Calculated properties

GeTiO4 in P312 | r²SCAN | me* 1.92 mₑ
Hf5C3Si2 in C2/m, at 3 GPa | DFT-LDA | a-axis length 5.567 Å | length of lattice vector b 3.215 Å | c 15.83 Å | theoretical density 11.62 g/cm3 | mean NN distance 2.332 Å
ordered Cd0.5Mg0.5SnO3 in R3 | GGA-PBE | volume 12.6 A^3/atom
cristobalite-type BPO4 in I-4 | HSE | calculated band-gap energy 9.33 eV
NiPdSi2 in Pmn21, under uniaxial strain of +1% in the [001] direction | DFT-LDA | distance from Si to its farthest first-shell neighbor 2.683 Å | average strain perpendicular to the loading direction -0.355 %
Al2Hf3Pb3C2 in P-4m2 | PET-OMat-S (machine-learned potential) (remark: without LO-TO splitting) | ω_max(Γ) 591 cm⁻¹
ZnCd2Pt in P4/mmm, under uniaxial strain of -2% in the [001] direction | optB88-vdW | volume 18.6 A^3/atom
SnGa2Cd3O8 in Cm, biaxially strained by -2% in the (100) plane | MACE-MPA-0 (machine-learned potential) | volume 13.1 A^3/atom
MoTi5N6 in C2/m, under uniaxial strain of -3.6% in the [001] direction | GGA-PBEsol | electronic density of states near the Fermi level (within about 0.4 eV) 0.427 states/eV per atom | strain energy per atom 17.30 meV/atom | longitudinal stress in uniaxial tension (+) or compression (−) -16.56 GPa
Sn2Ge3Si7 in Cm, under uniaxial strain of -1.5% in the [001] direction | GFN1-xTB (tight binding) | volume 23.7 A^3/atom
Zn2SnGeO6 in R3, -2.4% biaxial strain in the (0001) plane | DFT-LDA | volume 10.0 A^3/atom
α-silicon nitride, biaxially strained by +1.5% in the (11-20) plane | GFN1-xTB (tight binding) | strain energy per atom 5.570 meV/atom | average in-plane stress (σxx + σyy)/2 (tensile > 0) 5.124 GPa